Computed values

We ran r2SCAN+rVV10 on wurtzite Al₀.₈₃Sc₀.₁₇N doped with 16.7% In on the cation sites (stress-free, one quasi-random Al32Sc8In8N48 cell) and found that its mean basal-plane Born effective charge of Al (⊥ c) is 2.61 e, its mean Born dynamical charge of Al along [0001] or [001] (c axis) is 2.70 e, its mean basal-plane Born effective charge of In (⊥ c) is 2.67 e, its mean Born dynamical charge of In along [0001] or [001] (c axis) is 2.87 e, its mean basal-plane Born effective charge of Sc (⊥ c) is 3.01 e and its mean Born dynamical charge of Sc along [0001] or [001] (c axis) is 3.28 e.
When CH₃Cl adsorbed at the (011) face of IrSi with Si termination (axis convention b < a < c) is calculated with optB88-vdW//rev-vdW-DF2 (remark: the same calculation in rev-vdW-DF2 missed its lab check), the ΔE_ads (negative for stable adsorption) is -0.49 eV and the ΔEf (vs. CH₄(g), HCl(g), H₂(g)) is 0.33 eV.
When HfO₂:Al (Pca2₁, 6.25% cation-site substitution, 1.56% of O sites vacant for charge balance) ((001) film at 0% biaxial strain, one quasi-random Hf30Al2O63 cell, single domain, axis 1 the long one and 3 along the polarization as counted from fluorite) is calculated with r2SCAN+rVV10 (remark: not checked against measurements), the stiffness tensor element c44 is 75 GPa, the stiffness tensor element c55 is 63 GPa and the stiffness tensor element c66 is 107 GPa.
We ran RPBE on atomic H adsorbed on bare CoSi2(111), ending in a Si-Co-Si trilayer (coverage 0.91 per nm²) and found that its minimum H-Co distance between adsorbate H and surface Co is 1.62 Å.
We ran HSE06 on r2SCAN geometries on an additional magnesium atom in the amorphous Al₂SiO₅ matrix (charge +2, Fermi level at mid-gap, mean over cells' lowest sites) (remark: not checked against measurements; a learned potential made the glass) and found that its E_sol (ref. free Mg atom) is -4.08 eV.
We ran CCSD(T)//ωB97X-D3(BJ) on the gas-phase dissociative ionization e⁻ + CrO2Cl(NH2) → CrO2Cl + NH2⁺ + 2 e⁻ (remark: not checked against measurements; some of this molecule's thresholds have a large triples correction; spin-contaminated) and found that its 0 K thermochemical threshold energy is 14.57 eV.
When Me2AlCl on bare Cu(111) (coverage 1.14 per nm², intact) is calculated with rev-vdW-DF2 (remark: the same calculation in r2SCAN+rVV10 missed its lab check; counts from the monomer, though the vapour can be largely dimers), the binding energy to the surface (negative if bound) is -1.02 eV.
We ran HISS on interstitial C in 4H-SiC (P63mc) (net spin 1 μB at charge +1 and 2 μB at charge 0) (remark: the spin is unsure; this method missed its lab check) and found that its (+/0) thermodynamic transition level above the valence band edge is 1.74 eV and its (+/0) thermodynamic transition level below the conduction band edge is 1.94 eV.
We ran HSE06 on Cu replacing Al (Cu_Al) in sapphire (aluminum(III) oxide) (charge -1, spin 1/2, about C1 symmetry, nucleus: O with 3 Al at 1.80 to 1.91 Å and 1 Cu at 2.16 Å, 2.16 Å from the atom with the most spin) and found that its p-projected spin magnetization within the atom's PAW sphere is 0.016 electrons.
When the recoil ejection of SiF from the surface of structurally rearranged model of a-Si₃N₄ with F and NH species (kick along the outward normal to the group SiF as a whole, which has 3 Si-N bonds to the surface and whose Si lies 1.49 Å below the highest atom, 1.16 nm² cell at 0 K, one trajectory after a recoil of 16.52 eV) is calculated with r2SCAN molecular dynamics (remark: a learned potential made the glass), the net restoring force F acting on the recoiling SiF at 81.41 fs is 1.07 eV/Å and the net restoring force F acting on the recoiling SiF at 103.91 fs is 0.42 eV/Å.
We ran r²SCAN on an O atom (bonded to 2 Ga and 1 Zn; 3.81 Å from the defect) at interstitial H (charge -1; as a hydroxyl; nearest metals Zn at 2.3 Å, In at 2.5 Å, Zn at 2.5 Å, In at 2.6 Å and Ga at 2.7 Å) in amorphous mixed oxide of indium, gallium and zinc in the atomic proportions 2:1:2 (remark: not checked against measurements; a learned potential made the glass; it may ionize in a larger cell; metals trap two of the electrons, and in HSE06 such forms are almost never as stable as charge +1; includes a lasting rearrangement of the glass; without the cell's charged background, about 0.2 eV higher per unit of positive charge; with the core hole its sign may differ) and found that its O 1s binding energy shift in the initial-state approximation, relative to the O mean in the pristine film is 0.18 eV and its defect-induced initial-state shift in the O 1s binding energy of the same atom is 0.27 eV.
When the gas-phase dissociative ionization e⁻ + AlMe(NH2)2 → AlMe(NH2)⁺ + NH2 + 2 e⁻ is calculated with B2GP-PLYP-D3(BJ)//ωB97X-D3(BJ) (remark: not checked against measurements), the 0 K thermochemical threshold energy is 10.93 eV.